Calculated properties

Na5LiF6 (space group P-3m1) by PBE => a 3.248 angstrom, c 15.99 angstrom
TaWS4 (space group Cm, #8), 2D sheet, thickness 1 layer by PBE+D3(BJ) => valence band maximum below the vacuum level 5.74 eV
InGa2Sb3(100) surface (space group I-4m2, #119), 4.4 Å thin film by PBEsol => valence band maximum below the vacuum level 4.77 eV
wurtzite GaSb(10-10) surface, 14.9 Å thin film by PBEsol+D3(BJ) (remark: doubtful: it includes the strain energy of another functional's geometry) => surface energy per unit area 0.74 J/m2
CuSnO2 (space group P4mm, #99), 2D sheet, N = 2 layers by PBE+U (remark: doubtful) => electron work function 5.22 eV
In3Se2S (space group Cm) by optB88-vdW => theoretical E_gap 0.51 eV
CaCu5-type LaCu5 (space group P6/mmm), Au substituting for Cu (8-fold site), 3.33% Au by PBEsol => DOS near E_F (about ±0.4 eV) 0.595 states/eV per atom
PdTa2N3Br3 (space group Cm, #8) by LDA => formation energy per atom -0.92 eV per atom